Computed values

crystal  system  method  remark  result
clean tungsten (110) surface  reaction [C6H5N]H* + SiH2(NEt2)2 → [C6H5N]SiH2(NEt2)* + HNEt2 (SiH2(NEt2)2 = bis(diethylamino)silane) at a full inhibitor layer of aniline (bound by aniline → C6H6N* + ½ H2; 2.7 per nm²), 1.48 nm² periodic slab, gas held at 10 Pa  transition-state theory on rev-vdW-DF2//r2SCAN+rVV10  not checked against measurements; an unconfirmed saddle; with estimated vibrations  log10 of the forward rate constant from the adsorbed state (s⁻¹) at 250 °C -3.6
clean molybdenum (110) surface  reaction AlCl3 → AlCl2* + Cl* at a full inhibitor layer of butanethiol (bound by BuSH → C4H9S* + ½ H2; 5.9 per nm²), less one molecule per cell,, 1.54 nm² periodic slab, gas held at 10 Pa  transition-state theory on rev-vdW-DF2//r2SCAN+rVV10  not checked against measurements; from a constrained structure, not a true saddle; the top may be a constrained point on the way into the layer; with estimated vibrations  log10 of the forward rate constant from the adsorbed state (s⁻¹) at 250 °C 5.7
bare TiN(100) slab  reaction Mo(CO)6 → Mo(CO)5* + CO* at a full inhibitor layer of butanoic acid (bound by nPrCOOH → C4H7O2* + ½ H2; 5.6 per nm²), less one molecule per cell,, 1.78 nm² periodic slab, gas held at 10 Pa  transition-state theory on rev-vdW-DF2//r2SCAN+rVV10  not checked against measurements; from a constrained structure, not a true saddle; with estimated vibrations  log10 of the forward rate constant from the adsorbed state (s⁻¹) at 250 °C -6.5
amorphous HfO2 surface bearing 6.7 OH groups per nm²  reaction O-H* + HfCl4 → O-HfCl3* + HCl at a full inhibitor layer of p-toluidine (bound by toluidine + OH* → C7H8N* + H2O; 4.2 per nm²), 1.19 nm² periodic slab, gas held at 10 Pa  transition-state theory on HSE06-D3(BJ)//r2SCAN+rVV10  not checked against measurements; an unconfirmed saddle; one patch of a glass that a learned potential made; other bonds change too; with estimated vibrations  log10 of the forward rate constant from the adsorbed state (s⁻¹) at 250 °C -2.7
amorphous SiO2 with 4.1 OH per nm²  reaction [C2H3O2]* + RuCpEt(CO)2 → [C2H3O2]Ru(C5H5)Et(CO)* + CO (RuCpEt(CO)2 = dicarbonyl(cyclopentadienyl)(ethyl)ruthenium) at a full inhibitor layer of acetic acid (bound by AcOH + OH* → C2H3O2* + H2O; 3.4 per nm²), 1.45 nm² cell, gas at 10 Pa  transition-state theory on ωB97M-V//r2SCAN+rVV10  not checked against measurements; an unconfirmed saddle; one patch of a glass that a learned potential made; the slab has a lower form; with estimated vibrations  log10 of the forward rate constant from the adsorbed state (s⁻¹) at 250 °C -10.3
amorphous Si3N4 with 4.3 NH2 and 4.3 NH per nm²  reaction N-H* + HfCp(NMe2)3 → N-Hf(NMe2)3* + CpH (HfCp(NMe2)3 = (cyclopentadienyl)tris(dimethylamido)hafnium), 1.16 nm² cell, gas at 10 Pa  transition-state theory on ωB97M-V//r2SCAN+rVV10  r2SCAN+rVV10 missed its lab check on sticking probabilities; a lower, reacted state exists; crowded by its periodic images; its edge-sharing tetrahedra may be unusually reactive; one patch of a glass that a learned potential made; the slab has a lower form; with estimated vibrations  log10 of the forward rate constant from the adsorbed state (s⁻¹) at 250 °C -3.6
H-terminated Si0.5Ge0.5(100)-(2×1) (one H per dimer atom)  reaction Ge-H* + SiH3Cl → Ge-SiH3* + HCl, 1.22 nm² periodic slab, gas held at 10 Pa  transition-state theory on optB88-vdW//r2SCAN+rVV10  r2SCAN+rVV10 missed its lab check on sticking probabilities; one random arrangement of the alloy; with estimated vibrations  log10 of the forward rate constant from the adsorbed state (s⁻¹) at 250 °C -1.9
bare Ru(0001)  reaction [C9H22NO3Si]* + Ru(tmm)(CO)3 → [C9H22NO3Si]Ru(tmm)(CO)2* + CO (Ru(tmm)(CO)3 = tricarbonyl(trimethylenemethane)ruthenium) at a full inhibitor layer of (3-aminopropyl)triethoxysilane (bound by APTES → SiC9H22NO3* + ½ H2; 1.3 per nm²), 1.57 nm² cell, gas at 10 Pa  transition-state theory on optB88-vdW//r2SCAN+rVV10  not checked against measurements; from a constrained structure, not a true saddle; with estimated vibrations  log10 of the forward rate constant from the adsorbed state (s⁻¹) at 250 °C -9.5
wurtzite-structure (B4) CoO(0001) with 5.7 bridging OH per nm², standing in for the native oxide of cobalt  reaction Ru(tmm)(CO)3 → Ru(tmm)(CO)2* + CO (Ru(tmm)(CO)3 = tricarbonyl(trimethylenemethane)ruthenium) at a full inhibitor layer of 3-hexyne (bound by hexyne + H* → C6H11*; 2.8 per nm²), 1.40 nm² periodic slab, gas held at 10 Pa  transition-state theory on optB88-vdW//r2SCAN+rVV10  not checked against measurements; from a constrained structure, not a true saddle; this method nearly closes the oxide's gap; with estimated vibrations  log10 of the forward rate constant from the adsorbed state (s⁻¹) at 250 °C -26.0
2×1-reconstructed Si(100) with both atoms of each dimer terminated by one H apiece  reaction SnCl4 → SnCl3* + Cl*, 1.18 nm² periodic slab, gas held at 10 Pa  transition-state theory on optB88-vdW//r2SCAN+rVV10  r2SCAN+rVV10 missed its lab check on sticking probabilities; an approximate top, which may be no true saddle; with estimated vibrations  log10 of the forward rate constant from the adsorbed state (s⁻¹) at 250 °C 2.0
bare Cu(111)  reaction HfCp2Me2 → Hf(C5H5)2Me* + Me* (HfCp2Me2 = bis(cyclopentadienyl)dimethylhafnium), 0.88 nm² cell, gas at 10 Pa  transition-state theory on r2SCAN+rVV10  this method missed its lab check on sticking probabilities; an approximate top, which may be no true saddle; an unconfirmed saddle; with estimated vibrations  log10 of the forward rate constant from the adsorbed state (s⁻¹) at 250 °C 6.0
hydroxylated rutile SnO2(110), with 4.7 terminal OH and 4.7 bridging OH per nm²  reaction O-[C3H9Si]* + MoO2Cl2 → O-MoOCl2(O[C3H9Si])* at a full inhibitor layer of (dimethylamino)trimethylsilane (bound by SiMe3(NMe2) + H* → SiC3H9* + C2H7N; 2.3 per nm²), less one molecule per cell,, 1.29 nm² cell, gas at 10 Pa  transition-state theory on optB88-vdW//r2SCAN+rVV10  not checked against measurements; a structure isn't fully relaxed; from a constrained structure, not a true saddle; sensitive to the slab's thickness; with estimated vibrations  log10 of the forward rate constant from the adsorbed state (s⁻¹) at 400 °C -0.3